crystal & space group & case & theory & remark & formation energy in the +1 charge state with the Fermi level at the valence band maximum [eV] \\
\hline
Sr2RhTaO6 & I4/m & Nd on Sr's site, in the growth that favours it most & r2SCAN with HSE06 band edges & further charges may be stable & -0.96 \\